First-principles data

- Rb2GeOSe2 in C2/m: HSE06 computed minimum direct band gap 3.43 eV, computed fundamental gap including spin–orbit effects 3.28 eV
- Ni5In3Sn2 in Cmcm: r2SCAN imaginary dielectric function ε_2 (interband only) at 0.5 eV 46, imaginary dielectric function ε_2 (interband only) at 0.75 eV 37, imaginary dielectric function ε_2 (interband only) at 1 eV 27, imaginary dielectric function ε_2 (interband only) at 1.25 eV 19, imaginary dielectric function ε_2 (interband only) at 1.5 eV 15, imaginary dielectric function ε_2 (interband only) at 2 eV 15
- NiRh4Al3 in P4/mmm: r2SCAN ρλ along the worst axis 34.5 ×10⁻¹⁶ Ω m², spin polarization of the current 45 %
- HgBeS2 in I-42d: r2SCAN mean Bader atomic volume of mercury 22.9 Å³, mean Bader atomic volume of beryllium 2.0 Å³, mean Bader atomic volume of sulfur 25.9 Å³
- CaGa2Sb2 in R-3m: r2SCAN+rVV10 V_zz at the Ca nucleus 0.61 ×10²¹ V/m², (V_xx − V_yy)/V_zz at the Ca site 0.00, Ca NQCC (absolute value) 0.599 MHz, highest-frequency Ca NQR line 0.128 MHz, V_zz at the Ga nucleus -5.50 ×10²¹ V/m², (V_xx − V_yy)/V_zz at the Ga site 0.00
- Hf3Pd12Bi in P4/mmm: r2SCAN imaginary dielectric function ε_2 (interband only) at 0.5 eV 16, imaginary dielectric function ε_2 (interband only) at 0.75 eV 30, imaginary dielectric function ε_2 (interband only) at 1 eV 25, imaginary dielectric function ε_2 (interband only) at 1.25 eV 24, imaginary dielectric function ε_2 (interband only) at 1.5 eV 25, imaginary dielectric function ε_2 (interband only) at 2 eV 30
- BiIn2SbTe4 in P2/m: r2SCAN+rVV10 44 component of the elastic stiffness tensor in Voigt notation 43.5 GPa, 55 component of the elastic stiffness tensor in Voigt notation 42.9 GPa, 66 component of the elastic stiffness tensor in Voigt notation 28.1 GPa, 15 component of the elastic stiffness tensor in Voigt notation -21.4 GPa, 25 component of the elastic stiffness tensor in Voigt notation 21.6 GPa, 35 component of the elastic stiffness tensor in Voigt notation 0.2 GPa
- Mn2InO5 in Pbam: HSE06 computed minimum direct band gap 2.84 eV
- NaLi2CeBr6 in R3: r2SCAN+U conduction-band density-of-states effective mass 39 m0, N_C (300 K) 6e+21 cm^-3, energy separation to the next conduction band of the same spin 0.00 eV, energy separation to the opposite-spin conduction band minimum 0.84 eV, hole density-of-states effective mass 26 m0, effective DOS N_v (T = 300 K) 3.3e+21 cm^-3
- Sc2Mg2Ni3 in R-3m: r2SCAN DOS(E_F) 0.57 per eV per atom
- Cs3Sc3ZrTe8 in R-3m: r2SCAN+rVV10 average Bader charge of Cs 0.77 e, average Bader charge of Sc 1.71 e, average Bader charge of Zr 1.86 e, average Bader charge of Te -1.16 e
- Sc3Hf5P8 in R-3m: r2SCAN formation energy -1.53 eV/atom
- FeCuZn2 in R-3m: r2SCAN L* 82, a* value 1, color parameter b* 3, CIE 1976 a,b chroma 4
- K2PbGeBr6 in R3: r2SCAN+rVV10 average electron effective mass 0.59 m0
- MnFe14Ge in Cmmm: r2SCAN magnetic polarization J 2.41 T, spin polarization P at the Fermi energy -48 %
- LaAgGeTe3 in P21/m: HSE06 computed E_gap 1.37 eV
- Sc10RuZn3 in P63/mmc: r2SCAN average Bader charge of Ru -3.36 e, average Bader charge of Zn -2.01 e
- NaCu2PSe4 in I-42m: r2SCAN first-neighbor distance r(P–Se) 2.24 Å, first-neighbor distance r(Cu–Se) 2.44 Å, first-neighbor distance r(Na–Se) 2.83 Å
- Ba2Sr3LaTe6 in C2/m: r2SCAN+rVV10 46 component of the elastic stiffness tensor in Voigt notation -6.5 GPa
- PbMgCdO4 in Imma: r2SCAN with spin–orbit coupling valence-band spin splitting Δ_v 0.00 meV, k-linear spin-splitting coefficient of the valence band 0.00 eV Å, conduction-electron spin splitting 0.00 meV, SOC-induced spin-splitting parameter α (conduction band) 0.00 eV Å
- YWB4 in Pbam: r2SCAN computed E_gap 0.29 eV
- Sr6Se5 in C2/m: r2SCAN+rVV10 K_0 39 GPa
- Mn(OH)Br in C2/m: r2SCAN+U+rVV10 V_zz at the Br nucleus -4.40 ×10²¹ V/m², (V_xx − V_yy)/V_zz at the Br site 0.44, Br NQCC (absolute value) 32.8 MHz, highest-frequency Br NQR line 16.9 MHz
- Sr3(BO3)2 in Pnnm: r2SCAN with spin–orbit coupling valence-band spin splitting Δ_v 0.00 meV, k-linear spin-splitting coefficient of the valence band 0.00 eV Å, conduction-electron spin splitting 0.00 meV, SOC-induced spin-splitting parameter α (conduction band) 0.00 eV Å